Simulation summary

CrTe2 in C2/m by SevenNet-0 (machine-learned potential) (remark: doubtful: it includes the strain energy of another functional's geometry) -> enthalpy of formation -0.26 eV atom⁻¹
carbon diselenide (CSe2) in P63/mmc by vdW-DF-C09 (remark: doubtful: it includes the strain energy of another functional's geometry) -> enthalpy of formation 1.53 eV atom⁻¹
Pd2CuSn in P4/mmm by OFR2 -> enthalpy of formation -0.35 eV atom⁻¹
TiIrSi in P-62m by MS2 (remark: doubtful: it includes the strain energy of another functional's geometry) -> enthalpy of formation -0.90 eV atom⁻¹
Hf2ZrMoSe8 in C2/m by PET-OMat-S (machine-learned potential) (remark: doubtful: it includes the strain energy of another functional's geometry) -> enthalpy of formation -1.06 eV atom⁻¹
TaW4ZrN6 in P-6m2 by hybrid DFT (HSE06) (remark: doubtful: it includes the strain energy of another functional's geometry) -> enthalpy of formation -0.53 eV atom⁻¹
RbNa2P in R3m by rSCAN (remark: doubtful: it includes the strain energy of another functional's geometry) -> enthalpy of formation -0.36 eV atom⁻¹
TaVSn2Se8 in P-1 by optB86b-vdW (remark: doubtful: it includes the strain energy of another functional's geometry) -> enthalpy of formation -0.50 eV atom⁻¹
CoAu2Ni3Si6 in P4mm by MACE-MPA-0 (machine-learned potential) (remark: doubtful: it relaxed to a cell whose proportions differ from the given one's by over 8%) -> enthalpy of formation -0.19 eV atom⁻¹
Rh6IrPt in P4/mmm by hybrid DFT (HSE06) (remark: doubtful: it includes the strain energy of another functional's geometry) -> enthalpy of formation -0.03 eV atom⁻¹
BaAg2SiO3Se in Cmm2 by DFT (PBEsol) -> enthalpy of formation -1.53 eV atom⁻¹
CoNi2Ga in P4/mmm by DFT (LDA) -> enthalpy of formation -0.23 eV atom⁻¹